First-principles data

Within DFT (r2SCAN), SrMg2(PO4)2 [P-3] is found to have an E(VB) − E(VB−1) of 0.00 eV.
Within DFT (r2SCAN), Na₂Mg₃(SO₄)₃(OH)₂·4H₂O [Cmc2₁, No. 36] is found to have an E(VB) − E(VB−1) of 0.00 eV.
Within DFT (r2SCAN), Li₆Be₃(BO₃)₄ [P1̄, No. 2] is found to have an E(VB) − E(VB−1) of 0.00 eV.
Within r2SCAN+rVV10, C₉H₁₀Br₂N₂O₃ [P1̄, No. 2] is found to have an E(VB) − E(VB−1) of 0.06 eV.
Within r2SCAN+rVV10, TlIn4I5 [R-3m] is found to have an E(VB) − E(VB−1) of 0.33 eV.
Mg₂PSe [Cm, No. 8] was studied in DFT (r2SCAN), where its E(VB) − E(VB−1) equals 0.43 eV.
Within DFT (r2SCAN), CaSn2O4 [Imma] is found to have an E(VB) − E(VB−1) of 0.65 eV.
Within DFT (r2SCAN), KSrBiHfO₆ [F4̄3m, No. 216] is found to have an E(VB) − E(VB−1) of 0.00 eV.